MgCd2HgS4 [Pm], -1.2% uniaxial strain along [001] by MS-PBEl => calculated E_gap 1.42 eV
Cd4MgSe2Te3 [R3m], at 6 GPa by DFT-PBEsol => calculated E_gap 0.48 eV
Al3Rh2Ti [P4/mmm], -0.75% biaxial strain in the (001) plane by HISS => calculated E_gap 0.00 eV
MoBaO4 [Cmcm], on the lattice of SrMoO4 by GW (G₀W₀@PBEsol) => calculated E_gap 6.13 eV [expt.: unstrained MoBaO4 (scheelite, I41/a): optical gap = 4.5 eV (powder, ball-milled 5 h at 500 rpm, crystallite size 24 nm, UV-Vis absorption)]